First-principles data

Compound	Method	Remark	Result
amorphous 66.3SiO$_2$·30.1SrO·3.6Al$_2$O$_3$	r2SCAN+rVV10	a learned potential made the glass	phonon heat capacity C$_v$(500 K) in the harmonic approximation 0.759 kJ/(kg K); phonon heat capacity C$_v$(600 K) in the harmonic approximation 0.801 kJ/(kg K)
amorphous Ge35As5Se60	r2SCAN+rVV10	a learned potential made the glass	phonon heat capacity C$_v$(100 K) in the harmonic approximation 0.219 kJ/(kg K); phonon heat capacity C$_v$(150 K) in the harmonic approximation 0.265 kJ/(kg K); phonon heat capacity C$_v$(200 K) in the harmonic approximation 0.288 kJ/(kg K); phonon heat capacity C$_v$(250 K) in the harmonic approximation 0.300 kJ/(kg K); phonon heat capacity C$_v$(300 K) in the harmonic approximation 0.308 kJ/(kg K); phonon heat capacity C$_v$(400 K) in the harmonic approximation 0.315 kJ/(kg K)